First-principles data

PBEsol run on Ga₃Al₅N₇As (space group P3m1) finished: density of states within about 0.4 eV of the Fermi energy = 0.086 states/eV per atom